Computed values

r²SCAN gives Li2CaGeO4 [I-42m] (remark: without LO-TO splitting) a highest Γ-point phonon frequency of 732 cm⁻¹.

r²SCAN gives Ca2HoTaO6 [P2_1/c] (remark: without LO-TO splitting) a highest Γ-point phonon frequency of 795 cm⁻¹.

r²SCAN gives AuI [P-6m2] a calculated density of 6.69 g/cc, an energy of cohesion of 2.21 eV per atom and a density of states at the Fermi level of 0.026 per eV per atom. Measurements on AuI (P42/ncm) find a density of 8.25 g/cm³ (293 K, pycnometry) and a cohesive energy of 2.6 eV per atom (heats of formation).

GGA-PBEsol gives ordered LiHg0.5Cd0.5 [F-43m] a calculated electronic band gap of 0.00 eV.

r²SCAN+rVV10 gives Ba2Ag2I [R-3m] an energy width of the hyperbolic regime of 0.00 eV, a chroma of 14, a lightness L* of 72, a redness (a*) of 0.00, a CIE b* of 14 and a lowest plasma energy ħω_p over all polarisations of 2.27 eV.

HSE predicts that YGeSbO6 [P312] has a calculated electronic band gap of 5.61 eV.

r²SCAN gives Ca2ScNbO6 [C2/m] an electronic contribution to the dielectric constant of 4.52, a frequency of the lowest Γ-point optical mode of 61 cm⁻¹, a highest Γ-point phonon frequency including LO–TO splitting of 812 cm⁻¹ and a mean polar phonon frequency of 80 cm⁻¹.

r²SCAN+rVV10 gives MgSc2Te2I4 [C2/m] a net spin moment of 0.00 μB/atom.